Simulation summary

Zr₂Pd₃Au₄ (space group C2/m, No. 12)
functional: r²SCAN
unscreened plasma frequency: 3.32 eV
root mean square (RMS) electron velocity on the Fermi surface: 4.60 ×10⁵ m/s
interconnect figure of merit ρλ: 22.1 ×10⁻¹⁶ Ω m²
lowest Drude plasma frequency: 3.05 eV
largest principal value of ωp: 3.75 eV
resistivity–mean free path product along the best axis: 18.0 ×10⁻¹⁶ Ω m²

PbAl3(BO3)4 (space group R32)
functional: r²SCAN
EFG tensor eigenvalue Vzz for Pb: -8.02 ×10²¹ V/m²
EFG asymmetry parameter η at the Pb site: 0.00
EFG tensor eigenvalue Vzz for Al: 0.37 ×10²¹ V/m²
EFG asymmetry parameter η at the Al site: 0.18
Al quadrupolar coupling constant CQ (absolute value): 1.31 MHz
highest zero-field quadrupole resonance frequency of the Al nuclei: 0.390 MHz

Ag₂SeF₆ (space group P4₂/mnm, No. 136)
functional: r²SCAN
mean Bader charge on silver atoms: 0.84 e
mean Bader charge on selenium atoms: 2.32 e
mean Bader charge on fluorine atoms: -0.67 e

KCu₇S₄ (space group P1, No. 1)
functional: r²SCAN
CBM effective mass: 0.39 m_0

Ag₈TeSe₆ (space group Pmn2₁, No. 31)
functional: r²SCAN
DOS at the Fermi level (SOC included): 0.012 per eV per atom

LaMgSi (space group C2/m, No. 12)
functional: r²SCAN
real part of the relative permittivity at 633 nm: 3.7
imaginary dielectric function ε2(633 nm): 20

Rb₂AgAsCl₆ (space group Fm-3m, No. 225)
functional: HSE06
calculated Eg: 1.98 eV

TlCoCl3 (space group P63/mmc)
functional: r²SCAN+U
largest on-site spin moment (sphere-integrated): 2.66 μB
energy of the lowest competing magnetic order relative to the lowest altermagnetic order: -0.4 meV per magnetic atom

ordered Ni₂Sb₀.₅As₀.₅ (space group Imma, No. 74)
functional: r²SCAN
real part of the relative permittivity at 633 nm: -4.3
imaginary dielectric function ε2(633 nm): 20

Ba3Mg2As4 (space group C2/m)
functional: HSE06
calculated Eg: 0.13 eV

Y₂ZnRhO₆ (space group P2₁/c, No. 14)
functional: r²SCAN
volume per atom: 11.4 A^3/atom

Zr₂MoGe₆ (space group C222, No. 21)
functional: r²SCAN
calculated Eg: 0.00 eV

K₂Ca₂BiP (space group P4mm, No. 99)
functional: r²SCAN+rVV10
E(VB) − E(VB−1): 0.00 eV

Cu₂Mo(NH₃)₄(CN)₈ (space group Fdd2, No. 43)
functional: r²SCAN+rVV10
formation energy per atom: 0.02 eV/atom

Sr₂CrSnO₆ (space group C2/m, No. 12)
functional: r²SCAN+U
electron effective mass along b: 1.3 m_0
effective mass mn* for electrons 6° away from the c axis: 2.5 m_0
electron effective mass m* along a direction tilted 6° from the reciprocal axis a*: 8.8 m_0

YPd4P2 (space group Pnma)
functional: r²SCAN
formation energy per atom: -0.92 eV/atom